{"compound": "diffusion of P along the (10-13)[1-210] symmetric tilt GB in hcp Ru", "method": "DFT (r2SCAN)", "remark": "this method missed its lab check", "diffusion barrier of the P_RuV_Ru pair along [1-210] [eV]": 1.89, "diffusion barrier of the P_RuV_Ru pair along [30-3-2] [eV]": 2.82, "P interstitial(cy) migration barrier along [1-210] [eV]": 2.55, "P interstitial(cy) migration barrier along [30-3-2] [eV]": 3.76}